Computed values

Calculations on Ruᵢ[0] in Ru₂YSi₂ (I4/mmm, no. 139) (25-atom cell, chemical potentials of the pure elements) with DFT-r2SCAN yield a formation energy of 2.9 eV. With DFT-r2SCAN, we obtain for Al_{Ga}[0] in ordered Ga₀.₂₅Al₀.₇₅As (Amm2, no. 38) (64-atom cell, chemical potentials of the pure elements) a formation energy of -0.4 eV. Calculations on V_{Hf}[0] (site 3 of 4) in ordered Hf₀.₈Zr₀.₂N (Cm, no. 8) (30-atom cell, chemical potentials of the pure elements) with SevenNet-0 (machine-learned potential) yield a formation energy of 2.2 eV. Calculations on Pd_{Zr}[0] (10-fold site) in Sn₂NiPdZr₂ (R3m, no. 160) (24-atom cell, chemical potentials of the pure elements) with DFT (LDA) (remark: doubtful: it includes the strain energy of another functional's geometry) yield a formation energy of 3.5 eV.